Calculated properties

When CsRbTlInTe2 (space group Pm, monoclinic) is calculated with r²SCAN, the ρ_calc is 5.017 g cm⁻³, the mean nearest-neighbour distance is 3.284 angstrom, the a-axis length is 6.467 angstrom, the length of lattice vector b is 4.866 angstrom, the c-axis lattice parameter is 16.68 angstrom and the angle between the a and c axes of the conventional cell is 90.68 deg. We ran PBEsol on WRuCo2 (space group P4/mmm, tetragonal) and found that its ρ_calc is 13.77 g cm⁻³, its mean nearest-neighbour distance is 2.573 angstrom, its a-axis length is 3.638 angstrom, its c-axis lattice parameter is 3.669 angstrom and its ⟨dNN⟩ (W site, 12-fold coordination) is 2.580 angstrom. We ran r²SCAN on Ag2ZnSnS3Se (space group P1, triclinic) and found that its ρ_calc is 5.023 g cm⁻³, its mean nearest-neighbour distance is 2.416 angstrom, its a-axis length is 5.833 angstrom, its length of lattice vector b is 5.924 angstrom, its c-axis lattice parameter is 6.867 angstrom and its ⟨dNN⟩ (Ag site, 4-fold coordination) is 2.584 angstrom. When Co2RhAl3 (space group P4/mmm) is calculated with r²SCAN, the ρ_calc is 6.969 g cm⁻³, the mean nearest-neighbour distance is 2.479 angstrom, the a-axis length is 2.896 angstrom, the c-axis lattice parameter is 8.575 angstrom and the ⟨dNN⟩ (Rh site, 8-fold coordination) is 2.560 angstrom. When unstrained Ba2ScSbO6 (tetragonal) is measured, the density is 6.54 g/cm³. We ran r²SCAN on Ba2ScSbO6 (space group Fm-3m) (+2.25% biaxial strain in the (001) plane) and found that its ρ_calc is 6.228 g cm⁻³, its mean nearest-neighbour distance is 2.198 angstrom, its shortest O–neighbor distance in the first coordination shell is 1.984 angstrom, its longest O bond length in the first coordination shell is 2.175 angstrom and its out-of-plane strain normal to (001) is -1.348 %. We ran r²SCAN on MgCdZnTe3 (space group R3m, rhombohedral) and found that its ρ_calc is 4.979 g cm⁻³, its mean nearest-neighbour distance is 2.736 angstrom, its a-axis length is 4.497 angstrom, its c-axis lattice parameter is 33.41 angstrom and its ⟨dNN⟩ (Te site, 4-fold coordination) is 2.766 angstrom. We ran r²SCAN on AgCu2Sn2 (space group P-6m2) and found that its ρ_calc is 8.078 g cm⁻³, its mean nearest-neighbour distance is 2.614 angstrom, its a-axis length is 4.526 angstrom, its c-axis lattice parameter is 5.473 angstrom and its ⟨dNN⟩ (Ag site, 11-fold coordination) is 2.843 angstrom. When ScInS2 (space group P6_3/mmc, hexagonal) is calculated with HSE06, the ρ_calc is 4.112 g cm⁻³, the mean nearest-neighbour distance is 2.732 angstrom, the a-axis length is 3.739 angstrom, the c-axis lattice parameter is 14.94 angstrom and the shortest In nearest-neighbor distance is 3.155 angstrom. We ran r²SCAN on CSi5 (space group C2/m, monoclinic) and found that its ρ_calc is 2.551 g cm⁻³, its mean nearest-neighbour distance is 2.071 angstrom, its a-axis length is 15.75 angstrom, its length of lattice vector b is 3.572 angstrom, its c-axis lattice parameter is 7.245 angstrom and its angle between the a and c axes of the conventional cell is 103.1 deg. We ran r²SCAN on Hf3Rh2Pt (space group P4/mmm) and found that its ρ_calc is 14.74 g cm⁻³, its mean nearest-neighbour distance is 2.829 angstrom, its a-axis length is 3.265 angstrom and its ⟨dNN⟩ (Hf site, 8-fold coordination) is 2.837 angstrom. When ordered Rb0.5K0.5SnSb (space group P4mm, tetragonal) is calculated with r²SCAN, the ρ_calc is 4.297 g cm⁻³, the mean nearest-neighbour distance is 3.286 angstrom, the a-axis length is 5.544 angstrom, the c-axis lattice parameter is 7.615 angstrom and the ⟨dNN⟩ (Sn site, 4-fold coordination) is 3.074 angstrom. Experiment gives VP2 (C2/m) a density of 4.557 g/cm³ (X-ray). When VP2 (space group P6/mmm) is calculated with r²SCAN, the ρ_calc is 4.846 g cm⁻³, the mean nearest-neighbour distance is 2.460 angstrom, the a-axis length is 4.261 angstrom, the c-axis lattice parameter is 2.460 angstrom and the ⟨dNN⟩ (P site, 3-fold coordination) is 2.460 angstrom.